First-principles data

Compound & Symmetry & System & Method & Remark & Result \\
\hline
monoclinic SrCuMnTe$_3$(010) surface & P2$_1$/m & 8.3 Å thick & DFT (r2SCAN) & - & density of states N(E) averaged over approximately E$_F$ ± 0.2 eV 0.318 states/eV per atom; spin polarisation of the electronic states near the Fermi level 96.00 %; max. atomic spin moment m$_s$ 4.242 μB \\
full-Heusler MgPd$_2$Sb(110) surface & - & 9.1 Å thick & DFT (LDA) & doubtful & density of states N(E) averaged over approximately E$_F$ ± 0.2 eV 0.339 states/eV per atom \\
orthorhombic TiIr$_2$(010) surface & Cmmm & 17.7 Å thick & DFT (r2SCAN) & - & density of states N(E) averaged over approximately E$_F$ ± 0.2 eV 0.688 states/eV per atom \\
tetragonal RhGa$_4$ & P$\bar{4}$2$_1$c & - & DFT (PBEsol) & - & density of states N(E) averaged over approximately E$_F$ ± 0.2 eV 0.281 states/eV per atom \\
Y$_8$Ag$_2$Ga & - & (100) thin film, approximately 8 Å thick, indexed in the unit cell of the ordered structure & DFT (LDA) & - & density of states N(E) averaged over approximately E$_F$ ± 0.2 eV 1.324 states/eV per atom \\
orthorhombic Ta$_3$Mo(001) surface & Pmma & 9.2 Å thick & SCAN+rVV10 & - & density of states N(E) averaged over approximately E$_F$ ± 0.2 eV 1.008 states/eV per atom \\
MgPtIn & - & (110) thin film, about 11 Å thick, with cadmium in place of the outermost indium & HISS+SOC & - & density of states N(E) averaged over approximately E$_F$ ± 0.2 eV 0.357 states/eV per atom \\
hexagonal YZr$_3$ & P6$_3$/mmc & - & MGGAC & - & density of states N(E) averaged over approximately E$_F$ ± 0.2 eV 0.740 states/eV per atom \\
MgZrAl & P-62m & (10-10) surface, 20.4 Å film & DFT (LDA) & - & density of states N(E) averaged over approximately E$_F$ ± 0.2 eV 0.740 states/eV per atom \\
tetragonal BaNiRuGe$_2$ & I$\bar{4}$m2 & - & r²SCAN+rVV10 & - & density of states N(E) averaged over approximately E$_F$ ± 0.2 eV 0.302 states/eV per atom \\
cubic Sc$_6$Sn$_2$N(111) surface & Fm$\bar{3}$m & 5.1 Å thick & HSE12 & - & density of states N(E) averaged over approximately E$_F$ ± 0.2 eV 0.630 states/eV per atom \\
cubic NbNiCuAl(110) surface & F$\bar{4}$3m & 10.6 Å thick & DFT (PBEsol) & - & density of states N(E) averaged over approximately E$_F$ ± 0.2 eV 0.519 states/eV per atom \\
Heusler MgNi2In & Fm-3m & (110) surface, 4.3 Å film & MGGAC & - & density of states N(E) averaged over approximately E$_F$ ± 0.2 eV 0.598 states/eV per atom \\
RuPtP & - & (110) film, about 8 Å thick, with Ni for the outermost Pt & v2-sregTM & - & density of states N(E) averaged over approximately E$_F$ ± 0.2 eV 0.579 states/eV per atom \\
Pd3Ag & Pm-3m & - & BEEF-vdW & - & density of states N(E) averaged over approximately E$_F$ ± 0.2 eV 1.042 states/eV per atom \\
tetragonal CaLaYAg(110) surface & P4mm & 5.1 Å thick & DFT (r2SCAN) & - & density of states N(E) averaged over approximately E$_F$ ± 0.2 eV 1.022 states/eV per atom \\
VMo & P4/nmm & - & MS-B86bl & - & density of states N(E) averaged over approximately E$_F$ ± 0.2 eV 0.745 states/eV per atom; average band velocity magnitude at E$_F$ 5.640 10⁵ m/s \\
tetragonal Ta$_3$Mo$_3$C$_4$ & P4mm & - & DFT (r2SCAN) & - & density of states N(E) averaged over approximately E$_F$ ± 0.2 eV 0.496 states/eV per atom \\
ZrTa2NbN4 & P-6m2 & (11-20) surface, 6.0 Å film & r²SCAN+D3(BJ) & - & density of states N(E) averaged over approximately E$_F$ ± 0.2 eV 0.513 states/eV per atom \\
monoclinic Ru$_2$Co$_3$(100) surface & C2/m & 3.6 Å thick & mBEEF & - & density of states N(E) averaged over approximately E$_F$ ± 0.2 eV 1.161 states/eV per atom; spin polarisation of the electronic states near the Fermi level -22.86 %; max. atomic spin moment m$_s$ 2.058 μB \\
tetragonal Ti$_2$Ni$_2$Al(100) surface & P4/mbm & 13.4 Å thick & DFT (PBEsol) & - & density of states N(E) averaged over approximately E$_F$ ± 0.2 eV 0.910 states/eV per atom \\
Ta8Ni & I4/mmm & (110) surface, 13.5 Å film & hybrid DFT (HSE06) & - & density of states N(E) averaged over approximately E$_F$ ± 0.2 eV 0.852 states/eV per atom \\
trigonal GaAl$_3$N$_3$Sb & P3m1 & nanosheet, thickness 1 layer & DFT (LDA) & doubtful & density of states N(E) averaged over approximately E$_F$ ± 0.2 eV 0.221 states/eV per atom \\
tetragonal SrAuZn$_2$Sn(100) surface & I4mm & 8.9 Å thick & r²SCAN+SOC & doubtful & density of states N(E) averaged over approximately E$_F$ ± 0.2 eV 0.333 states/eV per atom \\
monoclinic TiTa$_2$W$_2$Mo$_4$ & C2/m & - & BEEF-vdW & - & density of states N(E) averaged over approximately E$_F$ ± 0.2 eV 0.563 states/eV per atom \\
Ag3CuAl2 & - & (110) film, about 9 Å thick (on the ordered crystal's own axes), with Ir for the outermost Ag & HISS & doubtful & density of states N(E) averaged over approximately E$_F$ ± 0.2 eV 0.399 states/eV per atom \\
orthorhombic FePtCu(100) surface & Imm2 & 5.4 Å thick & AM05 & - & density of states N(E) averaged over approximately E$_F$ ± 0.2 eV 0.729 states/eV per atom; max. atomic spin moment m$_s$ 3.104 μB \\
Y2IrNi & P21/m & - & optPBE-vdW & - & density of states N(E) averaged over approximately E$_F$ ± 0.2 eV 0.588 states/eV per atom \\
tetragonal RhCu$_2$Al$_3$ & P4/mmm & - & r²SCAN+SOC & - & density of states N(E) averaged over approximately E$_F$ ± 0.2 eV 0.337 states/eV per atom \\
Ti2PdNi2 & P4/mbm & (100) surface, 6.7 Å film & DFT (PBEsol) & - & density of states N(E) averaged over approximately E$_F$ ± 0.2 eV 1.034 states/eV per atom \\
Mg3PdZn & C2/m & - & MS-B86bl & - & density of states N(E) averaged over approximately E$_F$ ± 0.2 eV 0.292 states/eV per atom \\
trigonal Cr$_2$PdTe$_6$ & P$\bar{3}$1m & - & DFT (LDA) & - & density of states N(E) averaged over approximately E$_F$ ± 0.2 eV 0.459 states/eV per atom; spin polarisation of the electronic states near the Fermi level 34.20 %; max. atomic spin moment m$_s$ 2.638 μB \\